| Compound | Space group | Functional | Result |
|---|---|---|---|
| MgP4 | P21/c | DFT-r2SCAN | electron DOS mass 0.84 m0; smallest principal value of the conduction-band effective mass tensor 0.29 m0; electron effective mass in the heaviest direction 0.92 m0; energy of the next band above the CBM at the same k-point, relative to the CBM 1.14 eV; m*_DOS,h 0.54 m0; minimum eigenvalue of the hole effective-mass tensor 0.29 m0 |
| rhombohedral KGeP | R3m | r2SCAN+rVV10 | electron DOS mass 1.27 m0; smallest principal value of the conduction-band effective mass tensor 0.26 m0; electron effective mass in the heaviest direction 0.78 m0; energy of the next band above the CBM at the same k-point, relative to the CBM 1.59 eV; m*_DOS,h 1.17 m0; minimum eigenvalue of the hole effective-mass tensor 0.16 m0 |
| příbramite (CuSbSe₂) | - | r2SCAN+D4 | electron DOS mass 0.79 m0; minimum energy separation to the next conduction band for states near the CBM 0.00 eV; smallest principal value of the conduction-band effective mass tensor 0.16 m0; electron effective mass in the heaviest direction 0.78 m0; energy of the next band above the CBM at the same k-point, relative to the CBM 0.02 eV; m*_DOS,h 0.85 m0 |
| Li2HfN2 | P-3m1 | DFT-r2SCAN | electron DOS mass 2.859 m0; smallest principal value of the conduction-band effective mass tensor 0.524 m0; electron effective mass in the heaviest direction 4.361 m0; energy of the next band above the CBM at the same k-point, relative to the CBM 2.87 eV; m*_DOS,h 1.39 m0; minimum eigenvalue of the hole effective-mass tensor 0.421 m0 |
| monoclinic CsAg₃S₂ | C2/m | r2SCAN+rVV10 | electron DOS mass 0.27 m0; smallest principal value of the conduction-band effective mass tensor 0.28 m0; electron effective mass in the heaviest direction 0.31 m0; energy of the next band above the CBM at the same k-point, relative to the CBM 1.31 eV; m*_DOS,h 2.99 m0; minimum eigenvalue of the hole effective-mass tensor 0.34 m0 |
| trigonal Ca₂Sn₂S₃I₂ | P3̄m1 | DFT-r2SCAN | electron DOS mass 0.52 m0; smallest principal value of the conduction-band effective mass tensor 0.32 m0; electron effective mass in the heaviest direction 3.32 m0; energy of the next band above the CBM at the same k-point, relative to the CBM 1.21 eV; m*_DOS,h 0.51 m0; minimum eigenvalue of the hole effective-mass tensor 0.48 m0 |
| HgZnGeS4 | I-4 | DFT-r2SCAN | electron DOS mass 0.24 m0; smallest principal value of the conduction-band effective mass tensor 0.24 m0; electron effective mass in the heaviest direction 0.28 m0; energy of the next band above the CBM at the same k-point, relative to the CBM 1.52 eV; m*_DOS,h 2.88 m0; minimum eigenvalue of the hole effective-mass tensor 0.70 m0 |
| tetragonal Ag₂BeGeTe₄ | I4̄ | r2SCAN+rVV10 | electron DOS mass 0.46 m0; smallest principal value of the conduction-band effective mass tensor 0.27 m0; electron effective mass in the heaviest direction 0.28 m0; energy of the next band above the CBM at the same k-point, relative to the CBM 2.02 eV; m*_DOS,h 0.47 m0; minimum eigenvalue of the hole effective-mass tensor 0.30 m0 |
| orthorhombic CuAuI₂ | Pccm | DFT-r2SCAN | electron DOS mass 0.23 m0; smallest principal value of the conduction-band effective mass tensor 0.23 m0; electron effective mass in the heaviest direction 0.26 m0; energy of the next band above the CBM at the same k-point, relative to the CBM 0.54 eV; m*_DOS,h 1.36 m0; minimum eigenvalue of the hole effective-mass tensor 0.74 m0 |
| HgIBr | Pmmn | r2SCAN+D4 | electron DOS mass 0.24 m0; minimum energy separation to the next conduction band for states near the CBM 1.14 eV; smallest principal value of the conduction-band effective mass tensor 0.21 m0; electron effective mass in the heaviest direction 0.29 m0; energy of the next band above the CBM at the same k-point, relative to the CBM 1.32 eV; m*_DOS,h 1.84 m0 |
| rhombohedral AgInP₂Se₆ | R3 | r2SCAN+rVV10 | electron DOS mass 0.29 m0; smallest principal value of the conduction-band effective mass tensor 0.19 m0; electron effective mass in the heaviest direction 0.77 m0; energy of the next band above the CBM at the same k-point, relative to the CBM 1.15 eV; m*_DOS,h 4.33 m0; minimum eigenvalue of the hole effective-mass tensor 0.82 m0 |
| tetragonal CuGaCl₄ | P4̄2c | DFT-r2SCAN | electron DOS mass 0.52 m0; smallest principal electron effective mass from r2SCAN 0.54 m0; electron effective mass in the heaviest direction 0.55 m0; energy of the next band above the CBM at the same k-point, relative to the CBM 0.82 eV; m*_DOS,h 12.82 m0; minimum eigenvalue of the hole effective-mass tensor 15.97 m0 |
| SnSiN2 | Cmce | DFT-r2SCAN | electron DOS mass 0.50 m0; smallest principal value of the conduction-band effective mass tensor 0.22 m0; electron effective mass in the heaviest direction 1.13 m0; energy of the next band above the CBM at the same k-point, relative to the CBM 1.07 eV; m*_DOS,h 2.51 m0; minimum eigenvalue of the hole effective-mass tensor 0.51 m0 |
| Cd7Te6I2 | P-4m2 | r2SCAN+rVV10 | electron DOS mass 0.13 m0; smallest principal value of the conduction-band effective mass tensor 0.13 m0; electron effective mass in the heaviest direction 0.16 m0; energy of the next band above the CBM at the same k-point, relative to the CBM 0.92 eV; m*_DOS,h 1.65 m0; minimum eigenvalue of the hole effective-mass tensor 0.58 m0 |
| WMoSe4 | P-6m2 | r2SCAN+D4 | electron DOS mass 2.31 m0; minimum energy separation to the next conduction band for states near the CBM 0.33 eV; smallest principal value of the conduction-band effective mass tensor 0.58 m0; electron effective mass in the heaviest direction 8.82 m0; energy of the next band above the CBM at the same k-point, relative to the CBM 0.33 eV; m*_DOS,h 1.60 m0 |
| monoclinic Ba₃In₂As₄ | C2/c | r2SCAN+rVV10 | electron DOS mass 0.35 m0; smallest principal value of the conduction-band effective mass tensor 0.17 m0; electron effective mass in the heaviest direction 1.49 m0; energy of the next band above the CBM at the same k-point, relative to the CBM 0.24 eV; m*_DOS,h 0.57 m0; minimum eigenvalue of the hole effective-mass tensor 0.22 m0 |